Simulation summary

| Formula | Space group | Method | Magnetic moment per atom [μB/atom] |
|---|---|---|---|
| orthorhombic Zr3TaNi2 | No. 42 | GGA-PBE | 0.00 |
| monoclinic LiScS2 | No. 5 | r2SCAN meta-GGA | 0.00 |